DFT results

ωB97X-D3(BJ) gives TiI4 + SiH(CH3)3 → TiHI3 + SiI(CH3)3 (gas-phase ligand exchange) a Ti-I distance (reacting bond in the first reactant) of 2.49 Å, a Ti-I Mayer bond order (reacting bond in the first reactant) of 1.33, a Hirshfeld charge on the Ti in the first reactant of 0.17 e, a Si-H distance (reacting bond in the second reactant) of 1.49 Å, a Si-H Mayer bond order (reacting bond in the second reactant) of 0.94 and a Hirshfeld charge on the Si in the second reactant of 0.36 e. ωB97X-D3(BJ) predicts that the reactant complex of the gas-phase abstraction TiI4 + SiCl3 → TiI3 + SiCl3I (doublet) has a Ti-I distance (bond that the reaction breaks) of 2.51 Å, a Ti-I Mayer bond order (bond that the reaction breaks) of 1.26, a Si-I distance (bond that the reaction forms) of 3.22 Å and a Si-I Mayer bond order (bond that the reaction forms) of 0.14. ωB97X-D3(BJ) gives the transition state for gas-phase ligand exchange between TiI4 and Al(CH3)3 to give Ti(CH3)I3 and Al(CH3)2I (singlet path, step 1 of 2) a Ti-I distance (bond that the reaction breaks) of 2.57 Å, a Ti-I Mayer bond order (bond that the reaction breaks) of 1.08, a Al-C distance (bond that the reaction breaks) of 1.98 Å, a Al-C Mayer bond order (bond that the reaction breaks) of 0.95, a Ti-C distance (bond that the reaction forms) of 3.09 Å and a Ti-C Mayer bond order (bond that the reaction forms) of 0.12. ωB97X-D3(BJ) gives gaseous TiI4 (name: titanium tetraiodide) a Ti-I distance (center to ligand) of 2.489 Å, a smallest I-Ti-I angle of 109 degrees and a largest I-Ti-I angle of 110 degrees. ωB97X-D3(BJ) predicts that gaseous TiI⁻ (triplet, anion of: titanium monoiodide) has a Ti-I distance of 2.748 Å. ωB97X-D3(BJ) gives the gas-phase abstraction reaction of TiI4 with CH3 to give TiI3 and CH3I a Ti-I distance (reacting bond in the first reactant) of 2.49 Å, a Ti-I Mayer bond order (reacting bond in the first reactant) of 1.33 and a Hirshfeld charge on the Ti in the first reactant of 0.17 e. ωB97X-D3(BJ) predicts that an intermediate in the gas-phase exchange of ligands between TiI4 and Al(CH3)2Cl to give TiClI3 and Al(CH3)2I (singlet, with both the old and the new bonds) has a Ti-I distance (bond that the reaction breaks) of 2.71 Å, a Ti-I Mayer bond order (bond that the reaction breaks) of 0.82, a Al-Cl distance (bond that the reaction breaks) of 2.27 Å, a Al-Cl Mayer bond order (bond that the reaction breaks) of 0.64, a Ti-Cl distance (bond that the reaction forms) of 2.48 Å and a Ti-Cl Mayer bond order (bond that the reaction forms) of 0.61. ωB97X-D3(BJ) gives the gas-phase protolysis TiI4 + (CH3)3CNH2 → Ti((CH3)3CNH)I3 + HI a Ti-I distance (reacting bond in the first reactant) of 2.49 Å, a Ti-I Mayer bond order (reacting bond in the first reactant) of 1.33, a Hirshfeld charge on the Ti in the first reactant of 0.17 e, a H-N distance (reacting bond in the second reactant) of 1.02 Å and a H-N Mayer bond order (reacting bond in the second reactant) of 0.99. ωB97X-D3(BJ) predicts that an intermediate in the gas-phase exchange of ligands between TiI4 and AlCl3 to give TiClI3 and AlCl2I (singlet, with both the old and the new bonds) has a Ti-I distance (bond that the reaction breaks) of 2.74 Å, a Ti-I Mayer bond order (bond that the reaction breaks) of 0.77, a Al-Cl distance (bond that the reaction breaks) of 2.21 Å, a Al-Cl Mayer bond order (bond that the reaction breaks) of 0.78, a Ti-Cl distance (bond that the reaction forms) of 2.51 Å and a Ti-Cl Mayer bond order (bond that the reaction forms) of 0.57. ωB97X-D3(BJ) gives the TiI4 + CH3OH → Ti(CH3O)I3 + HI protolysis transition state in the gas phase (singlet path) a Ti-I distance (breaking bond) of 3.11 Å, a Ti-I Mayer bond order (breaking bond) of 0.44, a H-O distance (breaking bond) of 1.35 Å, a H-O Mayer bond order (breaking bond) of 0.24, a Ti-O distance (forming bond) of 1.85 Å and a Ti-O Mayer bond order (forming bond) of 0.78. ωB97X-D3(BJ) gives the transition state for gas-phase ligand exchange between TiI4 and SiCl4 to give TiClI3 and SiCl3I (singlet path) a Ti-I distance (breaking bond) of 2.68 Å, a Ti-I Mayer bond order (breaking bond) of 0.81, a Si-Cl distance (breaking bond) of 2.27 Å, a Si-Cl Mayer bond order (breaking bond) of 0.73, a Ti-Cl distance (forming bond) of 2.46 Å and a Ti-Cl Mayer bond order (forming bond) of 0.61. ωB97X-D3(BJ) gives an intermediate along the protonolysis pathway TiI4(g) + N2H4(g) → Ti(NH2NH)I3(g) + HI(g) (singlet, whose only reacting bonds are the old H-N and the new Ti-N) a Ti-I distance (bond that the reaction breaks) of 4.45 Å, a Ti-I Mayer bond order (bond that the reaction breaks) of 0.04, a H-N distance (bond that the reaction breaks) of 1.07 Å, a H-N Mayer bond order (bond that the reaction breaks) of 0.80, a Ti-N distance (bond that the reaction forms) of 2.06 Å and a Ti-N Mayer bond order (bond that the reaction forms) of 1.27. ωB97X-D3(BJ) gives the silyl-transfer reaction TiI4 + Si2H6 → Ti(SiH3)I3 + SiH3I in the gas phase a Ti-I distance (reacting bond in the first reactant) of 2.49 Å, a Ti-I Mayer bond order (reacting bond in the first reactant) of 1.33, a Hirshfeld charge on the Ti in the first reactant of 0.17 e, a Si-Si distance (reacting bond in the second reactant) of 2.33 Å, a Si-Si Mayer bond order (reacting bond in the second reactant) of 0.95 and a Hirshfeld charge on the Si at the reaction site in the second reactant of 0.2 e. ωB97X-D3(BJ) predicts that the TiI4·HN(CH3)2 adduct preceding gas-phase protolysis to Ti(N(CH3)2)I3 and HI (singlet) has a Ti-I distance (bond that the reaction breaks) of 2.55 Å, a Ti-I Mayer bond order (bond that the reaction breaks) of 1.21, a H-N distance (bond that the reaction breaks) of 1.02 Å, a H-N Mayer bond order (bond that the reaction breaks) of 0.94, a Ti-N distance (bond that the reaction forms) of 2.32 Å and a Ti-N Mayer bond order (bond that the reaction forms) of 0.41. ωB97X-D3(BJ) predicts that the gas-phase insertion TiI4 + SiH2 → Ti(SiH2I)I3 has a Ti-I distance (reacting bond in the first reactant) of 2.49 Å, a Ti-I Mayer bond order (reacting bond in the first reactant) of 1.33 and a Hirshfeld charge on the Ti in the first reactant of 0.17 e. ωB97X-D3(BJ) gives the gas-phase ligand exchange TiI4 + AlCl3 → TiClI3 + AlCl2I a Ti-I distance (reacting bond in the first reactant) of 2.49 Å, a Ti-I Mayer bond order (reacting bond in the first reactant) of 1.33, a Hirshfeld charge on the Ti in the first reactant of 0.17 e, a Al-Cl distance (reacting bond in the second reactant) of 2.07 Å, a Al-Cl Mayer bond order (reacting bond in the second reactant) of 1.27 and a Hirshfeld charge on the Al in the second reactant of 0.54 e.